formula  space group  functional  remark  excess enthalpy over a mechanical mixture of I4/mcm BaZrO3 and I4/mcm MgZrO3 [meV per atom]
BaMgZr2O6  #121  PBEsol  doubtful: the cell and its end members may not have kept one structure  -16.25